DFT results

An O vacancy (charge +1; the missing O was bonded to 3 In and 1 Ga; nearest metals Ga at 1.8 Å, In at 2.4 Å, In at 2.5 Å, In at 2.6 Å and Zn at 3.0 Å) in amorphous In-Ga-Zn oxide (In:Ga:Zn = 1:3:2) was studied in r²SCAN (remark: not checked against measurements; a learned potential made the glass; this form is never the stable one in HSE06), where its standard deviation of the whole ESR pattern from In, Ga and H hyperfine splittings equals 84.7 mT, its standard deviation of the whole ESR pattern from In, Ga and H hyperfine splittings (without the nucleus that adds most) equals 33.2 mT and its participation ratio of the spin (as a share of a cell of about 170 atoms) equals 0.043.

Within r²SCAN, an O atom (bonded to 2 In and 2 Ga; 3.52 Å from the defect) at interstitial H (charge +1; as a hydroxyl; nearest metals Ga at 2.4 Å, Ga at 2.5 Å, Ga at 2.6 Å, Ga at 2.6 Å and In at 2.7 Å) in amorphous In-Ga-Zn-O (In:Ga:Zn = 1:4:1) (remark: such values missed their lab check; a learned potential made the glass) is found to have a quadrupole coupling C_Q of ¹⁷O of 2.12 MHz and a field-gradient asymmetry η of 0.72.

gaseous PhPO3H2 (name: phenylphosphonic acid) was studied in B2GP-PLYP-D3(BJ)//ωB97X-D3(BJ) (remark: not checked against measurements), where its adiabatic ionization energy equals 9.28 eV.

Within a collision-limit estimate on ωB97M(2)//PBE0-D3(BJ), the gas-phase reaction SiF3(NH2) → SiF2(NH2) + F (remark: not checked against measurements) is found to have a log10 of an upper bound on the high-pressure rate constant in s⁻¹ (200 °C) of -57.5, a log10 of an upper bound on the high-pressure rate constant in s⁻¹ (300 °C) of -44.4 and a log10 of an upper bound on the high-pressure rate constant in s⁻¹ (400 °C) of -35.2.

Within r²SCAN with half a core hole, an O atom (neighbours In at 2.16 Å (which has 5 O), In at 2.16 Å (6 O), In at 2.19 Å (5 O), In at 2.29 Å (5 O)) in amorphous In-Ga-Zn-O (In:Ga:Zn = 10:1:1) (defect-free, quenched sample 3, 1 eV broadening, energy scale calibrated to ZnO's measured peak) (remark: such values missed their lab check; a learned potential made the glass) is found to have an onset of the O K-edge absorption (where the cross-section reaches 0.25 Mb) of 531.51 eV, a centroid of the O K-edge absorption (over 528 to 548 eV) of 538.19 eV, a peak energy of the O K-edge absorption (1st of 4 peaks) of 533.5 eV, a peak energy of the O K-edge absorption (2nd of 4 peaks) of 536.0 eV, a peak energy of the O K-edge absorption (3rd of 4 peaks) of 538.5 eV and a peak energy of the O K-edge absorption (4th of 4 peaks) of 544.5 eV.

tetragonal Pt5MgP in P4/mmm (r2SCAN structure) was studied in r²SCAN + SOC + Boltzmann transport with a constant relaxation time (remark: the same calculation in r2SCAN missed its lab check on Hall coefficients for a constant mean free path), where its ordinary weak-field Hall coefficient at 295 K (negative if electron-like) (field along a) equals 5.90 ×10⁻¹⁰ m³/C, its ordinary weak-field Hall coefficient at 295 K (negative if electron-like) (field along c) equals 0.706 ×10⁻¹⁰ m³/C and its ordinary weak-field Hall coefficient at 295 K (negative if electron-like) (averaged over directions) equals 4.17 ×10⁻¹⁰ m³/C.

aqueous [SbF6]⁻ (octahedral, singlet) was studied in B3LYP-D4/C-PCM with no outer waters, where its bond length from Sb to F equals 1.932 Å.

Within a collision-limit estimate on r²SCAN-D4//PBE0-D3(BJ), the gas-phase reaction AlCl(OH)2 → Al(OH)2 + Cl (remark: not checked against measurements) is found to have a log10 of an upper bound on the high-pressure rate constant in s⁻¹ (200 °C) of -37.2, a log10 of an upper bound on the high-pressure rate constant in s⁻¹ (300 °C) of -27.8 and a log10 of an upper bound on the high-pressure rate constant in s⁻¹ (400 °C) of -21.3.

NH adsorbed on the Ir(111)(2×2)-O surface with O in fcc hollows at 1/4 ML (coverage 0.98 per nm², intact) was studied in vdW-DF2 (remark: not checked against measurements), where its adsorption energy (negative if bound) equals -3.55 eV.

An O atom (bonded to 3 Ga; 3.17 Å from the defect) at an O vacancy (charge 0; the missing O was bonded to 4 Ga; nearest metals Ga at 1.5 Å, Ga at 1.8 Å, Ga at 2.3 Å, Ga at 2.3 Å and Ga at 3.4 Å) in amorphous Ga2O3 was studied in HSE06 on r²SCAN geometries (remark: such values missed their lab check; a learned potential made the glass), where its quadrupole coupling C_Q of ¹⁷O equals 4.62 MHz.

Within HSE06-D3//r²SCAN+rVV10, hexafluoroacetylacetone (enol) adsorbed on bare Si(100), with buckled dimers (p(2×2)) (coverage 0.85 per nm², intact) (remark: the same calculation in r2SCAN+rVV10 missed its lab check) is found to have an adsorption energy (negative if bound) of -3.09 eV.

Within PBEsol ΔSCF on r²SCAN+rVV10 geometries, a Si atom (in C3H9Si; bonded to 3 C, and to O of the surface) of the adsorbed product of the step O-H* + SiMe3(NMe2) → O-SiMe3* + HNMe2 on OH-terminated α-Al2O3(1-102) with terminal and bridging OH densities of 4.1 and 4.1 nm⁻², respectively (coverage 0.82 per nm²) (remark: its lab check passed, but had no case like this; the product may have lower forms) is found to have a core-level Si 2p3/2 binding energy (from the vacuum level of the adsorbate-free surface, calibrated to one measured line) of 105.07 eV.

Within ωB97M-V//ωB97X-D3(BJ), the gas-phase dissociation Se(NEtMe)(OH) → Se(NEtMe) + OH (remark: not checked against measurements) is found to have a bond dissociation energy at 0 K of 2.57 eV.

Within r²SCAN, the self-trapped-hole peroxide state (q = +2) in a-In-Ga-Zn-O with In:Ga:Zn = 1:2:1 (Fermi level at the conduction band minimum, against the perfect film) (remark: a learned potential made the glass; not checked against measurements, and a related check on crystals missed) is found to have a standard deviation over sites at the top of the valence band of the formation energy (charge +2) of 0.47 eV.

Within LAK on r²SCAN geometries, an O atom (bonded to 2 In and 1 Zn; 3.16 Å from the defect) at interstitial H (charge -1; as H on metal; nearest metals Zn at 1.7 Å, In at 1.9 Å, Ga at 2.9 Å, In at 3.1 Å and Ga at 3.5 Å) in a-InGaZnO4 cooled at a rate of 270 × 10¹² K/s (remark: such values missed their lab check; a learned potential made the glass; usually not the lowest form at this charge; includes a lasting rearrangement of the glass) is found to have a quadrupole coupling C_Q of ¹⁷O of 3.87 MHz.

Within r²SCAN, cubic Mo in Im-3m (in shear on (112) along [11-1], other stresses relaxed) (remark: past the first instability in r2SCAN) is found to have a distance between the Mo-Mo neighbours that the load stretches most (at 28% shear strain) of 3.173 Å, a distance between the Mo-Mo neighbours that the load stretches most (at 31.5% shear strain) of 3.232 Å, a distance between the Mo-Mo neighbours that the load stretches most (at 35% shear strain) of 3.293 Å, a distance between the Mo-Mo neighbours that the load stretches most (at 38.5% shear strain) of 3.358 Å and a distance between the Mo-Mo neighbours that the load stretches most (at 42% shear strain) of 3.453 Å.

H2 dissociation (H2* → 2 H*) on Rh(111) with 2.5 preadsorbed Cp ligands per nm² (1.57 nm² cell) was studied in RPBE//rev-vdW-DF2 (remark: not checked against measurements; an adsorbed state may be short-lived), where its reaction energy (each species adsorbed separately) equals -0.65 eV.

An N atom (bonded to 2 H and C) of gaseous ethylamine (EtNH2) (isolated molecule) was studied in HSE06 ΔSCF on r²SCAN+rVV10 geometries, where its core-level N 1s binding energy (from the vacuum level, calibrated to one measured line) equals 404.89 eV and its core-level N 1s binding-energy shift (relative to N bonded to 3 H in gaseous NH3) equals -0.63 eV.

The band of the Hf-Cl stretch of Cl bonded to Hf (one mode per cell) at the reacting site after the step O-HfCl3* + H2O → O-HfCl2(OH)* + HCl (earlier: HfCl4 binds at O-H and loses Cl as HCl) on α-cristobalite SiO2(101) with a single-silanol density of 4.9 nm⁻² (1.6 nm² cell) was studied in rev-vdW-DF2 (remark: not checked against measurements; the product may have lower forms; less sure, as it couples to atoms that were held), where its infrared intensity (per cell, field normal to the surface) equals 34 km/mol.

P21/c HfO2 with 6.25% of the cations replaced by Al, charge-balanced by O vacancies at 1.56% site concentration (clamped to the polar phase's (001) plane at +3% biaxial strain, in its own lowest orientation, one quasi-random Hf30Al2O63 cell) was studied in r²SCAN+rVV10, where its effective coordination number of Al equals 5.0, its mean bond length of Al equals 1.919 Å, its effective coordination number of Hf equals 6.5, its mean bond length of Hf equals 2.121 Å, its effective coordination number of O equals 3.3 and its mean bond length of O equals 2.110 Å.

Interstitial Si in ZrSi2 in Cmcm was studied in RPBE + transition-state theory with r²SCAN vibrations (remark: the same calculation in r2SCAN missed its lab check on diffusion in compounds), where its log10 of the defect's own diffusion coefficient in cm²/s at 300 °C (along a) equals -8.9.

Within r²SCAN, the Σ3 (112)[1-10] symmetric tilt grain boundary in bcc W is found to have a radius of the largest interstitial hole, to the nearest nucleus of 1.97 Å.

the aqueous equilibrium [Cu(H2O)6]²⁺ + C2H8N2 ⇌ [Cu(C2H8N2)(H2O)3]²⁺ + 3 H2O (ligand, in any protonation state: ethylenediamine) was studied in ωB97M-V/C-PCM//B3LYP-D4 with no outer waters (remark: the same calculation in ωB97M-V/SMD missed its lab check), where its log10 of the binding constant at 25 °C equals 20.0.

Within HSE06, amorphous In2O3 with one O atom replaced by N (mean over sites) (remark: a learned potential made the glass; not checked against measurements, and a related check on crystals missed; the sites that gave a value needn't be typical) is found to have a reaction energy of filling the O vacancy (negative if favourable) (from ½N2, charge 0 when empty and -1 when filled, Fermi level at the conduction band minimum) of 1.13 eV and a reaction energy of filling the O vacancy (negative if favourable) (from ½N2, charge +2 when empty and -1 when filled, Fermi level at the conduction band minimum) of 2.21 eV.